Simulation summary

compound, space group, case, experiment, theory, remark, CBM effective mass [m_0]
orthorhombic CI2Se4, Pna21, at 2 GPa, -, vdW-DF3-opt1, -, 0.36
hexagonal ordered NaSe0.5S0.5, P63mc, "(10-10) biaxial strain, ε = +0.8%", -, LMBJ, -, 0.61
monoclinic iron orthoniobate, P2/c, "(001) biaxial strain, ε = -2%", -, r2SCAN, -, 3.48
monoclinic HgCd5S3Te3, Cm, "(001) biaxial strain, ε = -0.8%", -, HLE17, -, 0.14
tetragonal ScBiOS2, P4/nmm, -, -, MS0, -, 0.51
monoclinic C7H4BrNS, P21, at 1.5 GPa, -, rVV10, -, 1.77
monoclinic SnCaK2Se4, P2/m, -, -, r2SCAN, doubtful: the gap is so narrow that the bands may be inverted, 0.17
rhombohedral ytterbium oxychloride, R-3m, -3% [11-20] uniaxial strain, -, MS1, -, 1.20
ZnS, P3m1, +1% biaxial strain in the (10-10) plane, unstrained ZnS (hexagonal (C6v)): electron mass 0.28 m_e (single crystal), r2SCAN, -, 0.19
tetragonal ZnRb2Cl2Br2, I4/mmm, -, -, r2SCAN, -, 0.48
tetragonal Mn2GeSe4, I-42m, -2.4% axial strain along [001] at fixed cross-section, -, HSE12s, -, 0.55
Ag4SiGeS6, P1, -, -, r2SCAN, -, 0.21
triclinic ordered InAl0.5Ga0.5Se3, P1, +0.75% [001] uniaxial strain, -, BEEF-vdW, -, 0.17
C15H30InN3O3S3, P-1, at 1.5 GPa, -, HSE06+D3, doubtful: the cell isn't fully relaxed, 4.27
tetragonal barium molybdate, I41/a, at 16 GPa, -, HSE06, -, 1.71
trigonal silicon carbide, P3m1, -2% [1-100] uniaxial strain, unstrained SiC (phase not stated): electron mass 0.6 m_e, PBEsol, -, 0.35
In2O3, Cmc21, -, In2O3 (Ia-3): electron mass 0.3 m_e (density-of-states), PBEsol, -, 0.28
cubic HfAg3NaTe4, P-43m, -, -, r2SCAN, -, 2.66
SeF6, Im-3m, at 6 GPa, -, MN15-L, -, 0.65
RbGaP, C2/m, -, -, r2SCAN, -, 0.25
triclinic C8H6N2O2Se4, P-1, "(100) biaxial strain, ε = -0.8%", -, mTASK, doubtful, 0.87
C27H20OSe2, P-1, -, -, rVV10, doubtful, 3.56
monoclinic Sn3Nb2S10, C2/m, +3% [010]/[100] shear strain, -, r2SCAN+D3(BJ), -, 0.97
LiH3NBr, P21, -, -, PBEsol, -, 0.43
trigonal SnHfZrSe6, P3m1, -, -, r2SCAN+rVV10, -, 0.45
Ti5Pt4NiGe5, R3m, at 1.5 GPa, -, r2SCAN, -, 2.36
Ag2ZnSiO4, I-4, -, -, AM05, -, 0.28
monoclinic ScLuNa2Te4, P2/m, -, -, mBEEF, doubtful, 0.65
tetragonal Zr3Ca4O10, I4/mmm, -, -, r2SCAN, -, 0.55
La3Y2LuO9, P3m1, -2.25% biaxial strain in the (10-10) plane, -, SG4, -, 1.88
tetragonal V3TaCs4N8, P-4m2, -, -, r2SCAN, -, 0.32
Zn2HgS2Te, I-4m2, -, -, AM05, -, 0.07